First-principles data

compound, symmetry, system, theory, remark, result
clean (110) surface of tungsten, -, "reaction [C4H10O3P]H* + Hf(OtBu)4 → [C4H10O3P]Hf(OtBu)3* + tBuOH (Hf(OtBu)4 = tetrakis(tert-butoxo)hafnium) at a full inhibitor layer of butylphosphonic acid (bound by BuPO3H2 → PC4H10O3* + ½ H2; 5.4 per nm²), surface cell area 1.48 nm², p = 10 Pa", transition-state theory on rev-vdW-DF2//r²SCAN+rVV10, "not checked against measurements; a lower path may exist; from a constrained structure, not a true saddle; the final products' energy is unknown; with estimated vibrations", "lg(r_net / s⁻¹) per site, competing pathways excluded, T = 150 °C -75.0; lg(r_net / s⁻¹) per site, competing pathways excluded, T = 250 °C -62.1; lg(r_net / s⁻¹) per site, competing pathways excluded, T = 350 °C -53.3"
Ru2Si, "Pnma, no. 62", "randomly placed Ru atoms on Si sites, 6.2 defects per 100 lattice sites, i.e. 19% of the Si sublattice, static lattice, directionally averaged", PBEsol + Kubo-Greenwood, not checked against measurements, ρ_res 137 micro-ohm cm; specific residual resistivity of the defects ρ_0/c 22 μΩ cm per % of sites
the second transition state in the aqueous cleavage of the Si-H bond of Si(SiH3)3-H (a cluster model of silicon) by water (helped by HF), -, "3 further explicit waters, etchant at 1 mol/L, associative path; at this point: Si-H breaks and H transfer", ωB97M-V/SMD//B3LYP-D4, -, Wiberg bond order (WBO) of the silicon–hydrogen bond to the leaving group 0.44; central Si atomic charge (IAO) 0.34 e; net atomic charge of the leaving H from IAO population analysis -0.32 e
gas-phase reaction GaMe2(Me-amd) → GaMe2 + Me-amd, -, "Me-amd: N,N'-dimethylacetamidinato", ωB97M(2)//PBE0-D3(BJ), not checked against measurements, enthalpy of bond dissociation at 298 K 414.8 kJ mol⁻¹
w-GaN:Sc with Sc at 37.5% of cation sites, -, "stress-free, single Ga30Sc18N48 special quasirandom structure, lowest-barrier path found without constraints for polarization reversal in 48 formula units", DFT-PBEsol, not checked against measurements, polarisation switching barrier 72.2 meV per formula unit
melt-quenched amorphous InGaZnO4 (quench rate 3 K/ps), -, "In atom (with a share of the trapped electrons; neighbours O at 2.06, 2.11, 2.14 and 2.25 Å; nearest metal Ga at 2.77 Å; 1.98 Å from the defect) at an O vacancy (charge 0; the missing O was bonded to 2 In, 1 Ga and 1 Zn; nearest metals Ga at 1.5 Å, Zn at 1.8 Å, In at 2.0 Å, In at 2.5 Å and Zn at 3.3 Å)", LAK on r²SCAN geometries, "such values missed their lab check, which had only other elements; a learned potential made the glass", C_Q (e²qQ/h) of ¹¹⁵In 128 MHz; η_Q 0.53
"monoclinic P21/c ZrO2 with Ce replacing 12.5% of the cations, the Ce filling neighbouring cation planes one after another, normal to the polar phase's c axis", -, unstrained Zr28Ce4O64 supercell, DFT-PBEsol, not checked against measurements, total energy relative to the ferroelectric orthorhombic phase (Pca21) -25.9 meV per formula unit
4H-SiC, "P63mc, no. 186", "As-vacancy pair (As_Si–V_C), 4H polytype, charge 0, spin 1/2, on the hexagonal site of Si and the quasi-cubic site of C, about Cs symmetry, nucleus: C with 4 Si at 1.87 to 1.91 Å, 4.8 Å from the atom with the most spin, mean of 2 alike", hybrid DFT (HSE06), -, ¹³C Fermi contact term a 32.1 MHz; b(¹³C) (where A∥ = a + 2b) 3.55 MHz; atomic spin population (Voronoi partitioning) 0.039 electrons; s contribution to the site's PAW-sphere spin magnetisation 0.005 electrons; N_p↑ − N_p↓ in the atom's PAW sphere 0.019 electrons